Computed values

At the r²SCAN level, rhombohedral CsKSi₂ (R3) shows a crystallographic density D_x of 2.66 g/cc, a ΔE vs. competing phases of 15 meV atom⁻¹ and an E_coh of 2.86 eV atom⁻¹. At the r²SCAN level, a tetragonal Ta₄MnSi₃(310) slab (I4/mcm) shows a surface energy of 2.61 J/m². At the r²SCAN level, Ta8Au2C7 (P-3m1) shows a calculated energy band gap of 0.00 eV. According to r²SCAN, the (311) surface of NbTcTe (F-43m) (remark: may be polar) has a surface energy of 1.73 J/m². According to HSE06, monoclinic MgAlGeN₃ (Cc) has a calculated E_g^dir of 4.55 eV. According to PBEsol, a tetragonal VW₄Ge₂Si(110) slab (I4/mcm) has a surface energy of 2.25 J/m². According to r2SCAN+DMFT at 600 K with a fixed double counting, hexagonal MnAuS₂ (P6₃/mmc) (double counting: fixed, kelvin: 600) has a magnetic-ion contribution to the states at the poorer edge of the DMFT gap (0 if there is no gap or a wide band sets it) of 0.00 %. According to r²SCAN, a monoclinic AuHf₈C₄PBr₇(001) slab (Cm) has a surface energy of 0.11 J/m². According to r²SCAN, hexagonal Zr₃₆Cd₁₅In₃N₁₉ (P6̄m2) has a total magnetic moment per atom of 0.00 μB per atom. According to r²SCAN, monoclinic V₂W₄O₁₇ (C2/m) has a weighted surface energy of the Wulff shape of 0.39 J/m², a Wulff area fraction of the main facet family of 42 %, a flatness of the Wulff construction of 1.66, an elongation of the equilibrium crystal shape of 1.03, a sphericity of the Wulff shape of 0.82 and an E_f of a 5 nm nanoparticle of -2.235 eV atom⁻¹. At the r²SCAN level, orthorhombic CaFeB₂ (Pnma) shows a shear modulus of elasticity of 78 GPa and a modulus of elasticity of 185 GPa. According to r²SCAN, tetragonal Sr₄NiPd₃B₄N₄ (P4̄2m) has a surface energy γ of the lowest-energy face in its most stable termination of 0.62 J/m² and a Φ (lowest-energy face, lowest-energy termination) of 1.29 eV. According to r²SCAN, monoclinic SnTa₂O₆ (P2₁/m) has a formation energy of -2.66 eV atom⁻¹. At the r2SCAN+rVV10 level, tetragonal RbSbOF₄ (P4/m) shows a total magnetic moment per atom of 0.00 μB per atom. At the a fit to the RPA's screening (on r2SCAN's bands) level, monoclinic Ca₂WTeO₈ (P2/c) shows a screening parameter of 1.42 Å⁻¹. According to r2SCAN+rVV10, monoclinic Rh₂SnAs (P2₁/c) has a calculated energy band gap of 0.00 eV.